Computed values

* W₄TeSe₇, sheet: DFT (PBE) (remark: doubtful) ionization potential 4.88 eV
* beta-GaSe [P63/mmc], sheet, 3 layers: HSE06@PBE ionization potential 5.68 eV [experiment: GaSe (phase not stated): ionisation energy = 5.4 eV]
* α-cristobalite SiO₂ [P4₃2₁2], (100) surface, 10.1 Å thick layer: r²SCAN+D3(BJ) ionization potential 7.15 eV [experiment: SiO2 (amorphous): ionisation energy = 9.4 eV]
* alpha-Bi₂Se₃, sheet, thickness of 2 layers: PBE+D3(BJ) ionization potential 5.58 eV
* rhombohedral GaInS₂ [R3m], sheet, thickness of 3 layers: PBE+D3(BJ) (remark: doubtful) ionization potential 6.26 eV
* anatase-type ZrO₂ [I4₁/amd], (001) surface, 10.8 Å thick layer: PW91 ionization potential 6.00 eV
* rock-salt BaO [Fm-3m], (110) surface, 11.7 Å thick layer: AM05 ionization potential 2.01 eV [experiment: BaO (Fm-3m): ionisation energy = 5 eV (photoemission threshold)]
* trigonal Ge₂Sb₂S₅ [P-3m1], sheet, 1 layer thick: HSE06@PBE ionization potential 5.72 eV
* rock-salt LiCl [Fm-3m], (110) surface, 9.0 Å film: HSE06@PBE ionization potential 7.59 eV
* hexagonal BN [P-6m2], sheet, thickness of 5 layers: r2SCAN meta-GGA ionization potential 6.00 eV
* NaCl-type CaSe, (001) surface, 14.7 Å thick layer: HSE06@PBE ionization potential 5.34 eV
* monoclinic AlPO₄ [P2₁], (001) surface, 9.0 Å thick layer: DFT (PBE) ionization potential 7.83 eV
* tetragonal HgCu₂I₄, (101) surface, 16.7 Å thick layer: DFT-LDA ionization potential 5.50 eV
* zinc-blende AlAs, (110) surface, 18.1 Å thick layer: DFT (PBE) ionization potential 5.21 eV [experiment: AlAs (F-43m): ionisation energy = 6 eV]
* In3Al2NAs4 [R3m], (010) surface, 6.0 Å film: PBE+D4 ionization potential 5.02 eV
* ZrGeO4 [I41/a], (001) surface, 5.3 Å film: DFT-LDA ionization potential 7.69 eV